1. SnGe5Si8 [Cm]: DFT (LDA) calculated widest gap near the Fermi level 0.247 eV, calculated gap between filled and empty levels 0.247 eV
2. monoclinic V<sub>2</sub>O<sub>3</sub> (vanadium sesquioxide) [No. 12], (100) surface, 14.9 Å slab: HSEsol work function 5.1 eV; vs observed: V2O3 (R-3c): work function = 4.9 eV (average for clean surface)
3. cubic ZnAuGe [No. 216], Hg<sub>Au</sub> defect, 1 of 8 replaced: r²SCAN+rVV10 (remark: doubtful: it includes the strain energy of another functional's geometry) substitution energy 0.9 eV
4. Ru2Al3 [I4/mmm], Ag substituting for Al (next to 6 Al and 8 Ru), 1 in 15: WC density of states within about 0.4 eV of the Fermi level 0.363 states/eV per atom
5. tetragonal RhTa<sub>8</sub>(110) [No. 139], 13.6 Å slab: r²SCAN+SOC work function 4.8 eV
6. hexagonal Al<sub>3</sub>NiLu<sub>3</sub>Ge<sub>2</sub> [No. 189]: PET-OMat-S (machine-learned potential) volume 18 Å³/atom
7. tetragonal GaPt<sub>6</sub>Nb [No. 123]: r²SCAN+SOC density of states within about 0.4 eV of the Fermi level 0.398 states/eV per atom
8. rhombohedral NiPd<sub>3</sub>Sb<sub>8</sub> [No. 148]: PBEsol+DMFT largest lasting moment of a d shell in the paramagnet 0.028 μB, largest instantaneous moment of a d shell 0.999 μB, mass enhancement of the quasiparticles 1.025
9. Rb2PdH6 [Fm-3m], neutral Rb interstitial, 36-atom cell, from the pure elements: DFT (LDA) (remark: doubtful: it includes the strain energy of another functional's geometry) defect formation energy 0.1 eV
10. orthorhombic GeSi<sub>2</sub>(001) [No. 53], 8.3 Å layer with hydrogen surface passivation: DFT-HSE06 distance between the film's outermost nuclei other than H 6.904 Å, shortest distance between two atoms other than H 2.340 Å
11. orthorhombic Ir<sub>3</sub>Mn<sub>2</sub>CrTi<sub>6</sub> [No. 65]: PET-OMat-S (machine-learned potential) shear modulus (Hill average) 93.22 GPa, Young's modulus (Hill average) 241.8 GPa, highest zone-centre vibration of the computed cell 366.5 cm⁻¹, energy of mixing from Ti6CrMn5 and Ti6CrIr5 in the Cmmm structure -109.6 meV/atom, Poisson's ratio (Hill average) 0.297, longitudinal speed of sound in a polycrystal 5.689 km/s
12. PbMn2I6 [C2/m]: rVV10 (remark: doubtful) hole mass (harmonic mean over directions) 0.965 m_e